The (001) surface of Pd₄Te in P4̄2₁c, tetragonal (8.6 Å film) was studied in DFT-r2SCAN, where its surface energy equals 1.1 J/m2.

Within vdW-DF2, the (101̄0) surface of Sc₃Pt₃CuGe₂ in P6̄2m, hexagonal (22.7 Å film) (remark: doubtful: it includes the strain energy of another functional's geometry) is found to have a surface energy of 1.1 J/m2.

Within DFT-PBEsol, the (100) surface of RbAgI₂ in I4̄m2, tetragonal (4.5 Å film) is found to have a surface energy of 0.1 J/m2.

Within DFT-HSE06, the (101) surface of Mg₄HfAg₅ in P4/mmm, tetragonal (6.3 Å film) (remark: doubtful: it includes the strain energy of another functional's geometry) is found to have a surface energy of 1.2 J/m2.

Within DFT-PBEsol, the (10-10) surface of In3SbTe2 in P-3m1 (14.9 Å film) is found to have a surface energy of 0.5 J/m2.

The (101̄0) surface of Cr₂Al in P3̄m1, trigonal (3.5 Å film) was studied in DFT-PBEsol, where its surface energy equals 3.0 J/m2.

The (101) surface of Tl₂WBr₆ in I4/m, tetragonal (5.9 Å film) was studied in DFT-PBEsol, where its surface energy equals 0.1 J/m2.

The (100) surface of MnFeAl in P4/nmm, tetragonal (7.0 Å film) was studied in PET-OMat-S (machine-learned potential), where its surface energy equals 2.4 J/m2.

The (010) surface of Sc₃As₂S in Immm, orthorhombic (10.7 Å film) was studied in DFT-r2SCAN, where its surface energy equals 0.7 J/m2.

The (110) surface of CaLaZn in I4mm (5.1 Å film) was studied in DFT-r2SCAN, where its surface energy equals 0.7 J/m2.

Within SOGGA, the (101̄0) surface of Y₃NiGa₃Sn₂ in P6̄2m, hexagonal (18.7 Å film) (remark: doubtful: it includes the strain energy of another functional's geometry) is found to have a surface energy of 1.0 J/m2.

Within DFT-HSE06, the (100) surface of ScNbSi in P4/nmm (9.6 Å film) (remark: doubtful: it includes the strain energy of another functional's geometry) is found to have a surface energy of 2.1 J/m2.

Within DFT-HSE06, the (100) surface of Rh₇In₃ in C2/m, monoclinic (13.7 Å film) (remark: doubtful: it includes the strain energy of another functional's geometry) is found to have a surface energy of 1.6 J/m2.

The (110) surface of CdHg2Se2Te in Cmc21 (19.8 Å film) was studied in r2SCAN+D3(BJ)-ATM (remark: doubtful: it includes the strain energy of another functional's geometry), where its surface energy equals 0.3 J/m2.

Within DFT-HSE06, the (001) surface of CaLaSi2 in Cmcm (6.6 Å film) (remark: doubtful: it includes the strain energy of another functional's geometry) is found to have a surface energy of 0.9 J/m2.

The (110) surface of HfAlC₂ in P4/mmm, tetragonal (9.0 Å film) was studied in r2SCAN+SOC, where its surface energy equals 1.3 J/m2.

The (010) surface of AuAgSn₂ in P2₁/m, monoclinic (6.5 Å film) was studied in WC (remark: doubtful: it includes the strain energy of another functional's geometry), where its surface energy equals 0.7 J/m2.

The (001) surface of HfFeGe in P4/nmm (6.2 Å film) was studied in DFT-HSE06 (remark: doubtful: it includes the strain energy of another functional's geometry), where its surface energy equals 1.1 J/m2.

Within WC, the (100) surface of BaMgCuAs2 in I-4m2 (4.2 Å film) (remark: doubtful: it includes the strain energy of another functional's geometry) is found to have a surface energy of 0.8 J/m2.

The (100) surface of Mo₅Ag in P2/m, monoclinic (8.0 Å film) was studied in DFT-PBEsol, where its surface energy equals 3.0 J/m2.

Within DFT-r2SCAN, the (110) surface of Si4C3Ge in Pmc21 (8.6 Å film) is found to have a surface energy of 1.6 J/m2.

Within DFT-HSE06, the (010) surface of Ni₃Si₄ in C2/m, monoclinic (3.6 Å film) (remark: doubtful: it includes the strain energy of another functional's geometry) is found to have a surface energy of 1.6 J/m2.

Within DFT-PBEsol, the (001) surface of Mg₂ZnO₃ in P4/nmm, tetragonal (12.7 Å film) is found to have a surface energy of 0.7 J/m2.

Within MS1, the (100) surface of Ti₅IrGa₂ in I4/mmm, tetragonal (9.0 Å film) (remark: doubtful: it includes the strain energy of another functional's geometry) is found to have a surface energy of 1.9 J/m2.